{"formula": "orthorhombic MnP (100) surface", "case": "d_slab = 5.2 Å", "xc": "DFT (PBE)", "WF [eV]": 4.83}
{"formula": "MgCd2ZnS4", "sg": "Pm", "xc": "DFT (PBE)", "computed largest eigenvalue gap in the neighborhood of the Fermi level [eV]": 1.723, "computed energy separation between the highest filled and lowest empty states [eV]": 1.723}
{"formula": "GaAlAs₂", "case": "(11-20) surface slab, around 8 Å thick, {110} surface in the parent cubic setting, substitutional P on the outermost As sites", "xc": "HSE06@PBE", "computed bandgap energy [eV]": 1.80}
{"formula": "InGa5P6", "sg": "P3m1", "case": "neutral P vacancy (site 1 of 6), 36-atom cell, from the pure elements", "xc": "PET-OMat-S+D3(BJ) (machine-learned potential)", "energy of formation [eV]": 3.24}